Calculated properties

According to HSE06, C substituting for La in hexagonal La₂O₃ (overall spin moment 1 μB when the defect charge is -2, 2 μB when it is -3, metastable arrangement when it is -3) (remark: it has rearranged away from the named sites; one charge is never the lowest (negative U); the same atoms are lower as another defect; such energies were too low in their lab check) has a Franck-Condon photoionization energy for electron release from charge -3 of 1.33 eV.
At the rev-vdW-DF2 level, the band of the O-H stretch of hydrogen-bonded OH bonded to Si (the higher in wavenumber of 2 such; one mode per cell) at the reacting site after the step O-H* + Hf(OiPr)4 → O-Hf(OiPr)3* + iPrOH on OH-terminated α-cristobalite SiO₂(101) with 4.9 single Si-OH groups per nm² (computational cell 1.6 nm² in area) (remark: such values missed their lab check in r2SCAN+rVV10; the product may have lower forms) shows a harmonic wavenumber of 3307 cm⁻¹.
At the r2SCAN+rVV10 with HSE06 band edges level, Sb substituting for Zn in tetragonal ordered Mg₀.₅Zn₀.₅Se (P4̄m2, #115) (ordered alloy, at the chemical-potential limit that minimizes the defect formation energy, μ_Sb = 0 eV and μ_Zn = -1.18 eV referenced to the elements) (remark: not checked against measurements) shows a formation energy at the VBM for charge state +2 of -0.56 eV, a formation energy at the VBM for charge state +1 of -0.14 eV, a formation energy at the VBM for charge state 0 of 1.86 eV, a formation energy at the VBM for charge state -1 of 4.43 eV, a formation energy at the VBM for charge state -2 of 7.67 eV and a formation energy at the VBM for charge state -3 of 11.30 eV.
At the r2SCAN+rVV10 level, the band of the Si-N stretch of NH2 bonded to Si (mixed with the motion of the slab's own bonds; the higher in wavenumber of 2 such; 2 modes per cell) at the reacting site after the step N-HfCl(NH2)2* + NH3 → N-Hf(NH2)3* + HCl (earlier: HfCl4 binds at N-H and loses Cl as HCl, then NH3 replaces the grafted group's Cl with NH2, releasing HCl (twice)) on β-Si3N4(0001) with 6.0 NH2 and 6.0 NH per nm² (1.5 nm² cell) (remark: such values missed their lab check in r2SCAN+rVV10; the product may have lower forms; less sure, as it couples to atoms that were held) shows a lowest harmonic normal-mode frequency within the band of 853 cm⁻¹ and a maximum harmonic wavenumber among the band's modes of 865 cm⁻¹.
According to RPBE-D3//r2SCAN+rVV10, atomic N adsorbed on hydroxylated tetragonal SrTiO3(001), SrO-ended, with 3.3 OH that bridge two Sr and 3.3 lattice OH per nm² (coverage 0.83 per nm²) (remark: not checked against measurements; the real surface's reconstruction is left out; the surface is metastable, as it has a lower form; a bond of the surface opens) has a binding energy to the surface (negative if bound) of -1.97 eV and an adsorption energy relative to ½ N₂ of 3.09 eV.
According to optB88-vdW//rev-vdW-DF2, CH₃N(CH)CH₂CN(CH)CH₃(ads) → CH₃N(C)CH₂CN(CH)CH₃(ads) + H(ads) on the Co(0001) surface (remark: not checked against measurements) has a ΔE_rxn (species adsorbed separately) of -0.48 eV.
At the rev-vdW-DF2 on r2SCAN+rVV10 geometries level, a free-standing h-BN monolayer with one N vacancy and one H atom on its surface (the two faces of the relaxed defect are inequivalent, one labelled upper) (remark: r2SCAN+rVV10 missed the one such barrier measured; partly strain, at r2SCAN+rVV10's lattice constant) shows a relative energy ΔE at the permeation TS (vs. free atom) of -2.20 eV, an energy at the penetration saddle point, ½ H₂ reference of 0.22 eV and a penetration TS energy referenced to an adatom on the defect-free sheet of -2.13 eV.
At the PBEsol on r2SCAN geometries level, Y in solid solution in hexagonal TiB₂ (titanium boride) (P6/mmm, #191) (element-rich limits at μi = μi(pure element) or where a vacancy formation energy reaches zero, other compounds neglected) (remark: the same calculation in r2SCAN missed its lab check; may not be converged with the cell's size; this route is in doubt) shows a Ti-rich equilibrium activation enthalpy of diffusion via V_Ti, with its most stable site as the zero of energy of 11.69 eV and an equilibrium Ea for Ti-vacancy-assisted diffusion from the ground-state site, B-rich of 8.30 eV.
At the B3LYP-D4/C-PCM level, Si–Ge bond cleavage in SiH₂(GeH₃)-GeH₃ (a cluster model of SiGe) by NH₂O⁻ in aqueous solution (microsolvated by 3 extra waters, 1 mol/L etchant, associative route) (remark: this method missed its lab check; ωB97M-V's barriers for Ge and SiGe are far above those from measured etch rates) shows a Gibbs free energy at 25 °C of the upper point relative to the lower point (points taken from the ωB97M-V barrier) of 57.6 kJ/mol.
According to rev-vdW-DF2, an ordered monolayer of the aminosilane C22H49NSi (O-H* + R-SiMe2(NMe2) → O-SiMe2R* + HNMe2, R = octadecyl) on Si(111), with one OH on each top Si atom (Γ = 3.13 molecules nm⁻², 2/cell) (remark: this kind of calculation missed its lab check; such changes were mostly too negative) has a work function shift relative to the uncoated surface, from the vacuum potential step in the absence of band bending of -0.30 eV.
According to CCSD(T)//ωB97X-D3(BJ), the gas-phase ligand exchange CrO₂Cl₂ + (CH₃)₃CNH₂ → CrO₂((CH₃)₃CNH)Cl + HCl (remark: the same calculation in ωB97M-V missed its lab check on transition metals' reaction enthalpies) has an enthalpy of reaction at 298 K of -24.8 kJ/mol.
According to LAK on r2SCAN geometries, a Zn atom (bonded to 3 O at 1.84 to 1.97 Å) in amorphous ternary oxide containing indium and zinc in a mole ratio of 1 to 5 (pristine, quenched model 6) (remark: such values missed their lab check; a learned potential made the glass) has a C_Q(⁶⁷Zn) of 52.3 MHz.
According to DD-r2SCAN, a H interstitial in cuprite (Cu₂O) (overall spin moment 1 μB when the defect charge is 0, 0 μB when it is -1, metastable arrangement when it is -1) has a (0/-) level relative to the valence band maximum of 1.74 eV and a (0/-) level's depth below the conduction band minimum of 0.40 eV.
According to rev-vdW-DF2, solid C6H18AsCl2NSi2 (SMILES C[Si](C)(C)N([As](Cl)Cl)[Si](C)(C)C) (molecular crystal, space group P1̄, Z = 2 in the primitive cell) (remark: this method missed its lab check on differences between like compounds) has a ΔZPE of sublimation of -1.1 kJ/mol.
At the r2SCAN ΔSCF level, Cl on C's site next to P on Si's site in 4H-SiC (P63mc) (4H polytype, charge 0, on the C site with 4 Si at 1.88 to 1.90 Å and the Si site with 4 C at 1.89 to 1.90 Å, atom: Cl with 3 Si at 2.18 to 2.61 Å and 1 P at 2.74 Å, part of the defect) (remark: such values missed their lab check, which had only other elements) shows a Cl 2p XPS chemical shift vs. Cl on the C site (q = +3) of -2.19 eV, an initial-state contribution to the Cl 2p core-level shift relative to substitutional Cl on the C site in charge state +3 of -2.34 eV and a final-state component of the Cl 2p CLS (vs. Cl_C with q = +3) of 0.15 eV.
According to PBEsol, a random distribution of Ag on the Ti sublattice of orthorhombic TiSi₂ (titanium silicide) (Fddd, #70) (Ti-site fraction 9%, overall site fraction 2.9/100) has an atomic RMSD from ideal lattice sites of 0.07 Å and a max. principal strain vs. ideal crystal of equal volume, any cell, ±2 % points of 0.5 %.
According to r2SCAN+rVV10, the band of the in-plane vibration of H bonded to three Ru (the higher in wavenumber of 2 such; 2 modes per cell) at the reacting site after the step H2 → H* + H* (H2 dissociates at a bond to H) on Ru(0001) with 0.25 ML of O in hcp hollows, (2×2) (computational cell 1.0 nm² in area) (remark: not checked against measurements; the product may have lower forms) has an IR intensity per cell with the field normal to the surface of 0.0 km/mol.
According to r2SCAN, a freestanding (100) thin film (t = 1.07 nm) of cubic Cu (Fm3̄m, #225) (slab of 6 atomic layers, ordered Cl adlayer (7.8 atoms/nm²) on the top surface) has a relaxed interlayer spacing d_1,2 (layers numbered from the top) of 1.799 Å, a relaxed interlayer spacing d_2,3 (layers numbered from the top) of 1.803 Å and a relaxed interlayer spacing d_3,4 (layers numbered from the top) of 1.790 Å.
At the ωB97M-V/C-PCM//B3LYP-D4 level, the solution-phase oxidation by ClO⁻ of the Si–Si linkage in SiH(SiH₃)(OH)–SiH₃ (a cluster mimicking silicon, with water as solvent) (one-step oxidation pathway at c_etchant = 1 M, model with 3 additional explicit H₂O) (remark: this method missed its lab check; the change with temperature is unreliable; only the oxidant's O transfer was searched, and its Cl transfer may be much faster) shows a lg(k/s⁻¹) per bond from Eyring theory at 80 °C and c(etchant) = 1 mol/L of 6.0.
At the r2SCAN level, an O atom (bonded to 3 In; 3.20 Å from the defect) at an O vacancy (charge +2; the missing O was bonded to 4 In; nearest metals In at 2.2 Å, In at 2.5 Å, In at 2.5 Å, In at 2.6 Å and In at 3.1 Å) in amorphous In-Ga-Zn oxide (In:Ga:Zn = 4:1:1) (remark: such values missed their lab check; a learned potential made the glass) shows a ¹⁷O quadrupole coupling C_Q (eQV_zz/h) of 4.13 MHz and an EFG asymmetry parameter η of 0.89.
According to r2SCAN on HSE06 geometries, Al on Zr's site next to a vacancy of O in monoclinic ZrO2 (P21/c) (charge 0, spin 1/2, on the O site with 3 Zr at a mean 2.09 Å, about C1 symmetry) has a spin population summed over all Al atoms of 0.04 electrons, a spin population summed over all O atoms of 0.31 electrons and a spin population summed over all Zr atoms of 0.64 electrons.
According to HSE06, one added water molecule (whole or as two hydroxyls) in amorphous InGaZnO4 of low density (5.53 g/cm³) (mean over sites beside voids) (remark: a learned potential made the glass; not checked against measurements, and a related check on crystals missed) has an E_2OH − E_molecule of -0.41 eV.
At the collision-limit rate theory on PW6B95-D3(BJ)//ωB97X-D3(BJ) level, AlHF₂(g) + AlH₃(g) → 2 AlH₂F(g) (remark: not checked against measurements; no saddle was found, and the real rate may be far lower; the pair may be trapped as a complex) shows an upper bound on log10(k∞/cm³ molecule⁻¹ s⁻¹) at 100 °C of -9.4, an upper bound on log10(k∞/cm³ molecule⁻¹ s⁻¹) at 200 °C of -9.4, an upper bound on log10(k∞/cm³ molecule⁻¹ s⁻¹) at 300 °C of -9.3 and an upper bound on log10(k∞/cm³ molecule⁻¹ s⁻¹) at 400 °C of -9.3.
At the rev-vdW-DF2 level, an ordered monolayer of the alkyne C6H10 (R-C≡CH → RCC* + ½ H2, R = butyl) on uncoated RuAl(110) substrate (Γ = 3.19 molecules nm⁻², 2/cell) (remark: this kind of calculation missed its lab check; r2SCAN+rVV10's magnetism here may be an artefact; such changes were mostly too negative) shows a Φ_coated − Φ_uncoated of -1.17 eV.
At the transition-state theory with Eckart tunneling on r2SCAN-D4//ωB97X-D3(BJ) level, the gas-phase oxygen transfer Rh(Me-amd)(CO)2 + N2O → RhO(Me-amd)(CO)2 + N2 (Me-amd: N,N'-dimethylacetamidinate) (remark: the same calculation in ωB97M-V missed its lab check on rates; part of the path wasn't followed, so the barrier may be higher; a far lower saddle may exist) shows a log10 of the high-pressure-limit rate constant (cm³ molecule⁻¹ s⁻¹) at 100 °C of -35.0, a log10 of the high-pressure-limit rate constant (cm³ molecule⁻¹ s⁻¹) at 200 °C of -30.3, a log10 of the high-pressure-limit rate constant (cm³ molecule⁻¹ s⁻¹) at 300 °C of -27.2 and a log10 of the high-pressure-limit rate constant (cm³ molecule⁻¹ s⁻¹) at 400 °C of -25.0.
At the DD-PBE0 on HSE06 geometries level, Mn substituting for Al in AlN (aluminum nitride) (charge 0, spin 2, about C3v symmetry, nucleus: Al with 4 N at 1.88 to 1.91 Å, 3.09 Å from the atom with the most spin, mean of 3 alike) shows a ²⁷Al nuclear quadrupole coupling constant (NQCC) of -2.59 MHz and a site spin magnetisation (Voronoi-cell integration) of 0.007 electrons.
At the r2SCAN level, a Ga atom (bonded to 6 O; 3.86 Å from the defect) at an O vacancy (charge 0; the missing O was bonded to 2 In and 1 Ga; nearest metals In at 1.6 Å, Ga at 1.8 Å, In at 2.7 Å, Ga at 3.0 Å and Ga at 3.3 Å) in amorphous ternary oxide containing indium and gallium in a mole ratio of 1 to 2 (remark: such values missed their lab check; a learned potential made the glass) shows a ⁷¹Ga C_Q of 14.9 MHz and an EFG asymmetry parameter η of 0.17.
According to PBEsol, tetragonal NbAl₃ intermetallic (I4/mmm, #139) (D0₂₂ structure, equibiaxial tension in (100), normal direction relaxed) (remark: not checked against measurements; in r2SCAN an instability sets in before the peak) has a first-peak true stress of the perfect crystal in biaxial tension of 16.3 GPa and a biaxial ε_eng at σ_peak of 11 %.
At the r2SCAN level, a free-standing 0.83 nm thick (101) film of IrSi (Pnma) (12 atomic layers, both faces Ir-terminated and cut 0.21 Å above the next Si layer, 300 K, current along [10-1]) (remark: not checked against measurements; magnetic here, unlike the bulk, perhaps spuriously; functionals differ widely on its moments) shows a Sharvin conductance per unit width with EF shifted by -0.2 eV of 3.68 G₀/nm, a Sharvin conductance per unit width with EF shifted by -0.1 eV of 3.60 G₀/nm, a Sharvin conductance per unit width with EF shifted by +0.1 eV of 4.01 G₀/nm and a Sharvin conductance per unit width with EF shifted by +0.2 eV of 3.85 G₀/nm.
According to RPBE on r2SCAN geometries, Nb substituting for Pd in hexagonal Pd₂Si (palladium silicide) (P6̄2m, #189) (most favorable crystallographically distinct site) (remark: not checked against measurements) has a defect formation energy of dissolved Nb, chemical potentials fixed by bulk Nb and bulk Pd of 0.83 eV.
According to RPBE on rescaled r2SCAN geometries, a P interstitial in cubic TaC (tantalum carbide) (Fm3̄m, #225) (lowest-energy site, kick-out configuration with P on the C site, P coordinated by 1 C, host C displaced from lattice sites, P from PH₃ releasing H₂) (remark: not checked against measurements; the small cell strains the interstitial, raising its energy) has a solution energy E_sol excluding zero-point energy of 7.04 eV and an energy of dissolution (r2SCAN ZPVE included) of 6.89 eV.
At the rev-vdW-DF2 level, an ordered monolayer of the thiol C6HF5S (R-SH → RS* + ½ H2, R = pentafluorophenyl) on adsorbate-free W(110) surface (Γ = 3.54 molecules nm⁻², 2/cell) (remark: not checked against measurements) shows a work function of the surface without the monolayer of 5.08 eV.